| compound | symmetry | theory | heat of formation [eV atom⁻¹] | measured |
|---|---|---|---|---|
| Li2PtAl | F-43m | r2SCAN+rVV10 | -0.69 | - |
| tetragonal CsW₂F₇ | P4/mmm, tetragonal | r2SCAN+U+rVV10 | -2.61 | - |
| triclinic NaCuFe₂Se₃S | P1, triclinic | DFT-r2SCAN | -0.60 | - |
| orthorhombic TmNiB₂ | Pnma, orthorhombic | DFT-PBE | -0.52 | - |
| tetragonal FeCl₄ | I-42m, tetragonal | r2SCAN+U+rVV10 | -0.65 | - |
| cubic Sr₂RuVO₆ | Fm-3m, cubic | DFT-r2SCAN | -2.57 | - |
| triclinic Co₂B₂O₅ | P-1, triclinic | r2SCAN+U | -2.07 | - |
| monoclinic EuS₂O₃ | C2/m, monoclinic | r2SCAN+rVV10 | -1.90 | - |
| tetragonal ZrOS | P4/nmm | r2SCAN+rVV10 | -2.84 | - |
| orthorhombic NaAgPO₄ | Pccm, orthorhombic | DFT-r2SCAN | -1.73 | - |
| monoclinic MnCoGe₂ | P2₁, monoclinic | DFT-r2SCAN | -0.01 | - |
| monoclinic NiVS₂ | P2/c, monoclinic | DFT-r2SCAN | -0.88 | - |
| CsAgF4 | C2/m | DFT-r2SCAN | -1.91 | - |
| tetragonal HgP₂N₄ | I-4, tetragonal | r2SCAN+rVV10 | -0.28 | - |
| tetragonal Ba₃Fe₂O₆ | I4/mmm, tetragonal | r2SCAN+U | -2.46 | - |
| Ba3Ir4Hg4 | I-43m | DFT-r2SCAN | -0.26 | - |
| cubic EuSiO₃ | Pm-3m, cubic | DFT-PBE | -2.64 | - |
| rhombohedral Pd₂Sn₄Bi₃ | R-3m, rhombohedral | DFT-r2SCAN | -0.16 | - |
| ZrAu4 | I4/m | DFT-PBE | -0.44 | - |
| NiAs-type CoS | P63/mmc | DFT-PBE | -0.28 | formation enthalpy = -82.8 kJ/mol |
| Ba2SrI6 | P-6 | r2SCAN+rVV10 | -2.03 | - |
| CeAlSi2 | P-3m1 | DFT-r2SCAN | -0.53 | - |
| trigonal AgSbO₃ | P-31c, trigonal | r2SCAN+rVV10 | -1.17 | - |
| monoclinic Sb₂O₅ | C2/c, monoclinic | DFT-r2SCAN | -1.30 | Sb2O5 (cubic): formation enthalpy = -234.4 kcal/mol (298 K) |
| trigonal Rb₃LiBe₂F₈ | P-3m1, trigonal | DFT-r2SCAN | -3.30 | - |
| hexagonal Li₃EuAg₂ | P6/mmm, hexagonal | DFT-r2SCAN | -0.17 | - |
| ErTmN2 | R-3m | DFT-PBEsol | -1.95 | - |
| KGeOsO5 | C2/c | DFT-r2SCAN | -1.57 | - |
| orthorhombic K₃CdTl₅ | Cmcm, orthorhombic | r2SCAN+rVV10 | -0.14 | - |
| orthorhombic BaZr₂SnS₆ | Pmc2₁, orthorhombic | DFT-r2SCAN | -1.70 | - |
| S2O2Cl5 | R3 | r2SCAN+rVV10 | -0.55 | - |
| cubic ZnGaAl₆ | Fm-3m, cubic | DFT-r2SCAN | 0.05 | - |